Calculated properties

1. cubic HfO2 (space group Fm-3m): r2SCAN+rVV10 me* 0.84 m_0
2. HgAl2S4 (space group I-4), on the lattice of HgGa2S4: PBEsol me* 0.24 m_0
3. LiAlO2 (space group R3m), at 4.5 GPa: PBE+D3(BJ) me* 0.50 m_0
4. LiGaC (space group P63/mmc, hexagonal): PBEsol me* 0.27 m_0
5. InGa2PAs2 (space group Imm2, orthorhombic), -2% (001) biaxial strain: PBE me* 0.04 m_0
6. InGa5N6 (space group R3, rhombohedral): rev-vdW-DF2 me* 0.11 m_0
7. HfZr2TiO8 (space group P-42m), +1.5% biaxial strain in the (001) plane, other dimensions held: PBEsol (remark: doubtful) me* 1.94 m_0
8. BaPbZrHfO6 (space group P4mm), at 5 GPa: r²SCAN (remark: doubtful) me* 0.82 m_0